Calculated properties

amorphous indium gallium zinc oxide with an atomic ratio of In:Ga:Zn = 4:2:3, Ga atom (bonded to 4 O; 3.21 Å from the defect) at an O vacancy holding one H (charge -1; as H on metal; the missing O was bonded to 1 In, 1 Ga and 2 Zn; nearest metals Ga at 1.7 Å, Zn at 1.9 Å, Zn at 1.9 Å, In at 2.6 Å and Ga at 3.2 Å) by DFT (r2SCAN) (remark: such values missed their lab check; a learned potential made the glass; metals trap two of the electrons, and in HSE06 such forms are almost never as stable as charge +1; the sign means little, as η is near 1) -> ⁷¹Ga quadrupole coupling constant (C_Q) 17.2 MHz, asymmetry parameter η of the electric field gradient tensor 0.95
MgAl2O4 spinel [Fd-3m], Li on Al's site by hybrid DFT (HSE06) -> shortest Li–O bond length, q = +1 1.88 angstrom, lithium displacement from the lattice site in the +1 charge state 0.38 angstrom, shortest Li–O bond length, q = 0 1.88 angstrom, lithium displacement from the lattice site in the 0 charge state 0.33 angstrom, shortest Li–O bond length, q = -1 1.92 angstrom, lithium displacement from the lattice site in the -1 charge state 0.19 angstrom
surface reaction SiCl4* → SiCl3* + Cl* on the (110) face of CsCl-type RuSi with mixed Ru–Si termination and 2.1 preadsorbed C(CH2)3 per nm², 0.97 nm² cell, tmm: trimethylenemethane by harmonic transition-state theory on optB88-vdW//rev-vdW-DF2 (remark: the same calculation in rev-vdW-DF2 missed its lab check on clean surfaces' barriers; may be too fast, as any rise to the separated fragments isn't counted; DFT didn't follow the whole path) -> log10 k_fwd (s⁻¹) at 200 °C 4.8, log10 k_fwd (s⁻¹) at 300 °C 6.1, log10 k_fwd (s⁻¹) at 400 °C 7.1, log10 of the reactive uptake coefficient at 300 °C, excluding site blocking by the layer -4.2
aqueous [Ti(H2PO4)(OH)(H2O)4]⁺, octahedral, doublet, ligand bound by 1 phosphoryl O, protonated at phosphoryl O ×2; ligand, in any protonation state: phosphate by ωB97M-V/SMD//B3LYP-D4 with 12 explicit outer waters -> total outer-water charge (IAO) 0.54 e
ferroelectric o-phase (Pca21) HfO2 (001) layer between two grounded Ti-terminated TiN (111) contacts, 8 cation planes thick, rock-salt TiN strained to fit the film, abrupt single-domain model, polarization counted from cubic fluorite, polarized from bottom to top, with one O moved from the film's outermost layer into the electrode at the bottom interface, one per 79 Å², neutral cell by r²SCAN+rVV10 (remark: this method missed its lab check; an electrode reconstructed; the defect may be spread over several sites; includes a slide or shear of the stack) -> ΔE for O transfer (film → electrode) 0.62 eV
polar orthorhombic (Pca21) Hf0.25Zr0.75O2 with Si on 3.12% of the cation sites, stress-free, one quasi-random Zr24Hf7SiO64 cell by DFT (r2SCAN) -> mean strain-clamped static permittivity, electronic plus ionic 25.8, ε_11^S (static, a = long axis) 21.1, clamped static relative permittivity along b 28.5, static dielectric constant along the polar c axis at fixed strain 27.9
beta-silicon nitride [P6_3/m], C_Si-Ti_Si complex, charge 0, atom: N with 1 C at 1.47 Å, 1 Si at 1.75 Å and 1 Ti at 1.92 Å, 1.5 Å from the defect by DFT (r2SCAN) -> N Bader charge q (ground state) -1.60 e, Bader charge difference Δq of N (defective minus pristine crystal) 0.71 e
Si dangling bond (backed by two O and one Si) with As in place of the Si near the interface of SiO2 on Si(001) (model 2), at a depth of 0.9 Å in amorphous SiO2 from interface 1 by DFT (r2SCAN) (remark: one site in one model; the defect moves or rebonds away from this site; not checked against measurements) -> passivation reaction energy (negative if exothermic) exchanging atoms with grey As and Si (Fermi level at mid-gap of Si) 2.44 eV
bare C54-phase TiSi2(001), Hf atom (bonded to H, 3 N and C, and to 2 Si of the surface) of intact adsorbed HfCp(NMe2)3, adsorption density 0.64 nm⁻² by PBEsol ΔSCF on r²SCAN+rVV10 geometries (remark: its lab check passed, but had no case like this; the thin slab distorts; the surface is metastable, as it has a lower form; partly dissociated, with a bond stretched by over 18%; its calibration, in a metal, may not carry over; at best metastable, as a reacted form is lower; less sure for a transition metal in a compound) -> E_B(Hf 4f7/2) (E_F = 0, calibrated to one experimental line) 15.05 eV
gaseous SiF2(OH)2, name: difluorodihydroxysilane by G0W0@ωB97X-D3(BJ)//ωB97X-D3(BJ) -> binding energy of the occupied level numbered 1 from the HOMO, degenerate sets counted once 13.5 eV, binding energy of the occupied level numbered 2 from the HOMO, degenerate sets counted once 14.5 eV, binding energy of the occupied level numbered 3 from the HOMO, degenerate sets counted once 15.8 eV, binding energy of the occupied level numbered 4 from the HOMO, degenerate sets counted once 16.2 eV, binding energy of the occupied level numbered 5 from the HOMO, degenerate sets counted once 16.7 eV, binding energy of the occupied level numbered 6 from the HOMO, degenerate sets counted once 18.0 eV
reaction Ta(NH3)Cp2* → Ta(NH2)Cp2* + H* on N-terminated ε-TaN(10-11) by harmonic transition-state theory on rev-vdW-DF2 (remark: this method missed its lab check on barriers) -> log10 k_fwd (s⁻¹) at 200 °C 5.9, log10 k_fwd (s⁻¹) at 300 °C 7.0, log10 k_fwd (s⁻¹) at 400 °C 7.9, base-10 logarithm of the per-site reverse rate constant in s⁻¹ at 300 °C and unit coverages -3.6
amorphous-phase Ga2O3, O atom (neighbours Ga at 1.77 Å (which has 4 O), Ga at 1.78 Å (4 O); 1.89 Å from the defect) at an O vacancy (charge +2; the missing O was bonded to 3 Ga; nearest metals Ga at 2.4 Å, Ga at 2.7 Å, Ga at 2.8 Å, Ga at 3.0 Å and Ga at 3.0 Å) by r²SCAN with a full core hole (remark: such values missed their lab check; a learned potential made the glass) -> O K-edge XANES onset shift (same atom, with defect minus without) -0.73 eV, defect-induced shift of the same atom's O K-edge absorption centroid -0.09 eV
α-alumina, C_Al-Si_Al complex, charge +1, spin 1/2, about C3 symmetry, nucleus: Al with 6 O at 1.84 to 1.97 Å, 2.84 Å from the atom with the most spin, mean of 3 alike by PBEsol on HSE06 geometries -> ²⁷Al quadrupolar coupling constant 5.67 MHz, Voronoi atomic spin population ρ 0.002 electrons
reaction IrCl(CO)3* → Ir(CO)3* + Cl* on Si-terminated IrSi(011) (axes b < a < c) precovered with 7.6 CH3 per nm², lateral cell area: 1.57 nm² by r²SCAN+rVV10//rev-vdW-DF2 (remark: the same calculation in rev-vdW-DF2 missed its lab check on clean surfaces' barriers; the saddle has no imaginary mode on a rigid slab; the surface itself rearranges; the layer rearranges into a higher form than its reference, and a lower one may exist; it binds differently on the clean surface) -> ΔΔE_TS (covered − clean, each vs. gas phase) 3.25 eV
2H-molybdenum disulfide [P6_3/mmc], Se_S-V_S complex, 2H polytype, at the measured lattice, charge 0, atom: Mo with 4 S at 2.36 to 2.39 Å and 1 Se at 2.51 Å, 2.4 Å from the defect by r²SCAN ΔSCF (remark: such values missed their lab check, which had only other elements) -> Mo 3d core-level shift (CLS) referenced to the ideal bulk crystal -0.21 eV, Mo 3d BE shift due to initial-state effects, relative to the perfect lattice -0.10 eV, final-state contribution to the Mo 3d core-level shift relative to the perfect crystal -0.11 eV
interstitial nitrogen near the interface of SiO2 on Si3N4, z = 1.2 Å into a-SiO2 (z = 0 at interface 1), nearest bonded atoms 1 N at q = +3 and 3 Si at q = -3 by HISS (remark: one site in one model; the defect moves or rebonds away from this site; its depth differs with its charge; the same calculation in HSE06 missed its lab check) -> (+1/0) charge transition level above the a-Si3N4 VBM 1.01 eV, (0/-1) charge transition level above the a-Si3N4 VBM 2.06 eV
Ga-Zn-O in the amorphous phase (Ga:Zn at. ratio 1:2), O atom (bonded to 1 Ga and 3 Zn at 1.90 to 2.30 Å) (the lower in coupling of 2 such), melt-quench model no. 5, without defects by DFT (r2SCAN) (remark: such values missed their lab check; a learned potential made the glass) -> ¹⁷O NMR quadrupolar coupling parameter C_Q 2.40 MHz, asymmetry parameter η of the electric field gradient tensor 0.72
diamond-cubic Ge [Fd-3m], Ga on Ge's site next to N on Ge's site, at the measured lattice, charge -1, spin 1/2, about C3v symmetry, nucleus: Ge with 4 Ge at 2.45 to 2.48 Å, 4.21 Å from the atom with the most spin, mean of 6 alike by r²SCAN on HSE06 geometries (remark: the cell is far too small for this state; sensitive to the k-mesh) -> Voronoi atomic spin population ρ 0.017 electrons
chlorine-terminated rutile TiO2 (110) facet with 2.6 bridging and 2.6 singly coordinated Cl per nm², etch step *TiCl2 + HF(g) → *TiCl2-F + H (on 1 O), where F is shared with Ti (HF splitting its H-F bond), initial-state bond distances from one Ti at the site: 1.83, 1.84, 1.96 and 2.01 Å to O, 2.47 and 2.50 Å to Cl, surface cell of 1.15 nm² by r²SCAN+rVV10 (remark: includes the strain of a crowded layer; sensitive to the slab's thickness; the saddle covers only a later part of the step) -> interatomic Ti-F distance in the activated complex (bond made by the reaction) 2.38 angstrom, fluorine-hydrogen distance in the transition-state geometry, for the bond that breaks 0.97 angstrom, lower bound on ν‡, the imaginary frequency at the saddle point 153 cm⁻¹
a single Pd adatom at an A step (with a square microfacet) of Rh(111) by transition-state theory on RPBE with PBEsol's prefactor (remark: the same calculation in r2SCAN+rVV10 missed its lab check on barriers) -> interlayer mass-transport rate per path, hopping mechanism, downward, at 25 °C 29000 s⁻¹, interlayer mass-transport rate per path, hopping mechanism, downward, at 100 °C 1e+06 s⁻¹, interlayer mass-transport rate per path, hopping mechanism, downward, at 250 °C 6.3e+07 s⁻¹, interlayer mass-transport rate per path, hopping mechanism, downward, at 400 °C 6.1e+08 s⁻¹
Rh(C6H5N3)(OH)(H2O)4²⁺ (aq), octahedral, singlet, ligand bound by 1 ring N, protonated at ring N; ligand, in any protonation state: benzotriazole by B3LYP-D4/C-PCM with no outer waters -> distance from the most positive H to its bonded O atom 0.975 angstrom, zero point energy E_ZP 595.8 kJ mol⁻¹, Rh coordination number 6
amorphous indium gallium zinc oxide with an atomic ratio of In:Ga:Zn = 3:2:1, In atom (bonded to 6 O at 2.08 to 2.40 Å), melt-quench model no. 7, without defects by HSE06 on r²SCAN geometries (remark: such values missed their lab check, which had only other elements; a learned potential made the glass) -> C_Q(¹¹⁵In) -245 MHz
a shorted capacitor of polar (Pca21) Hf0.5Zr0.5O2 (111) between Rh(111) electrodes, 6 cation planes thick, ordered alloy, fcc Rh strained to fit the film, abrupt single-domain model, polarization counted from cubic fluorite, with 1 O added for each outermost cation at its top interface by PBEsol with a finer k-mesh on r²SCAN+rVV10 geometries (remark: not checked against measurements) -> net energy change on reversing the polarization from down to up -0.50 J m⁻²
the reaction SiCl2I2* → SiCl2I* + I* on Ni/Si-terminated NiSi(010) (axes b < a < c) by harmonic transition-state theory on r²SCAN+rVV10//rev-vdW-DF2 (remark: the same calculation in rev-vdW-DF2 missed its lab check on barriers) -> log10 k_fwd (s⁻¹) at 200 °C 9.5, log10 k_fwd (s⁻¹) at 300 °C 10.1, log10 k_fwd (s⁻¹) at 400 °C 10.5, base-10 logarithm of the per-site reverse rate constant in s⁻¹ at 300 °C and unit coverages -4.5, log10 of the reactive sticking probability at 300 °C -0.1
transition state of the gas-phase protolysis Al(CH3CH(CH3)O)(CH3)(OH) + H2O → Al(CH3CH(CH3)O)(OH)2 + CH4, singlet reaction channel by ωB97X-D3(BJ) -> imag. freq. (abs. value) 1257 cm⁻¹, r(Al–H) for the extra bond linking the two reactants 1.80 angstrom, Mayer bond order (MBO) of the additional Al–H bond linking the reactants 0.14, sum of Hirshfeld charges on the atoms of the first reactant -0.04 e
bare Ta(110), reacted SiMe3Cl (split into C3H9Si (on Ta) and Cl (on Ta)), coverage 0.81 per nm² by r²SCAN on r²SCAN+rVV10 geometries (remark: other products may be lower) -> work function of the adsorbate-covered surface 4.03 eV
dimerized Si(100)-(2×1) with one terminal Si-F bond per dimer atom, etch step (*Si)SnF3 → *SiF + SnF2(g) (SnF2 leaving; once the site has reacted with 2 F2; Sn in place of the reacting Si atom), 1.18 nm² slab model by rev-vdW-DF2//r²SCAN+rVV10 (remark: not checked against measurements; may include the relief of strain in an etched pit) -> ΔE to the adsorbed products, before desorption -1.02 eV
SiHCl3* on Si-terminated tetragonal MoSi2(112) with I* preadsorbed at 5.6 nm⁻², lateral cell area: 1.24 nm² by rev-vdW-DF2 (remark: the surface itself rearranges; the search may have missed a lower arrangement of the layer) -> net charge of the adsorbed species by Bader analysis -0.02 e, adsorption-induced work function change -0.33 eV, top harmonic vibrational frequency of the adsorbed species 2233 cm⁻¹
reaction SiCl4* → SiCl3* + Cl* on Ni-terminated δ-Ni2Si(100) (axes b < a < c) precovered with 5.7 Cl per nm², lateral cell area: 1.05 nm² by rev-vdW-DF2 (remark: this method missed its lab check on clean surfaces' barriers; DFT didn't follow the whole path) -> activation energy (E_a) relative to the adsorbed reactant state 0.71 eV
interstitial O near the interface of amorphous ZrO2 on amorphous Al2O3, 5.1 Å into the amorphous Al2O3 from interface 2, bonded to 2 O at charge +2, bonded to 3 Al at charge -2 by DFT (r2SCAN) (remark: one site in one model; the defect moves or rebonds away from this site; not converged with the cell's size; the same calculation in HSE06 missed its lab check) -> (0/-2) charge transition level above the a-ZrO2 VBM 1.13 eV
rhombohedral perovskite lanthanum aluminate, H_i, q = -1, point group C_i by DFT (r2SCAN) -> average distance between the defect H and its 2 neighbouring La atoms in a supercell of 80 lattice sites sampled at a single k-point 1.932 angstrom, total magnetic moment (spin contribution) 0 μB
clean Ir(111), band of the antisymmetric N-C stretch of CH3 bonded to N (the highest in wavenumber of 3 such; one mode per cell) at the reacting site after the step Ti(NMe2)4 → Ti(NMe2)3* + NMe2*, A_cell = 1.0 nm² by rev-vdW-DF2 (remark: such values missed their lab check in r2SCAN+rVV10; the product may have lower forms) -> harmonic vibrational wavenumber ν̃ 1142 cm⁻¹